Computed values

DFT-PBEsol gives YAu₂Be₂ (P4/nmm) a B0 of 119 GPa.
DFT-r2SCAN predicts that Fe₃Co₂Al (P3̄m1) has a B0 of 184 GPa.
DFT-r2SCAN gives IrAlGe (P4mm) a B0 of 155 GPa.
DFT-r2SCAN gives BeSiS₃ (C222₁) a B0 of 58 GPa.
r²SCAN+U+rVV10 predicts that Cu₂SiO₃ (Pmmn) has a B0 of 132 GPa.
r²SCAN+rVV10 predicts that CuMg₂InTe₄ (I4̄2m) has a B0 of 44 GPa.
r²SCAN+U predicts that CoFeO₃ (Pnma) has a B0 of 221 GPa.
DFT-PBEsol predicts that MgNb₂Be₂Ge₂ (Immm) has a B0 of 129 GPa.
DFT-r2SCAN gives half-Heusler YPtSb a B0 of 108 GPa.
DFT-r2SCAN gives Li₃MgPt₂H₁₂ (P4̄m2) a B0 of 44 GPa.
DFT-r2SCAN predicts that CdZn₂TeIBr₃ (P3m1) has a B0 of 17 GPa.
DFT-r2SCAN predicts that Nb₃AlC₂ (P6₃/mmc) has a B0 of 213 GPa.